## orthorhombic NbB(111)/cubic InAs(110) interface, fit 2
r²SCAN+rVV10 results
remark: this method failed a lab check: work of separation
work of separation: 1.94 J/m²